DFT results

Ge6MoTi2 (C222, #21) | r2SCAN | a: 4.891 angstrom | b lattice parameter: 8.491 angstrom | unit-cell parameter c: 6.707 angstrom
CoIn6 (P4/mmm, #123) | r2SCAN | a: 4.467 angstrom | unit-cell parameter c: 8.105 angstrom
ilmenite-type calcium tin oxide, niobium-on-tin substitution, site fraction 1/8 | r2SCAN | a: 5.515 angstrom | unit-cell parameter c: 15.22 angstrom | average of the 6 shortest interatomic distances from the doping site: 2.069 angstrom | change in cell volume per atom: -0.018 %
B2CRh2Y (Fmmm, #69) | PBEsol | a: 5.301 angstrom | b lattice parameter: 5.301 angstrom | unit-cell parameter c: 10.29 angstrom | mass per unit volume: 7.546 g/cm3 | mean nearest-neighbour (NN) spacing: 1.910 angstrom | mean Y–neighbor distance (4 nearest neighbors): 2.650 angstrom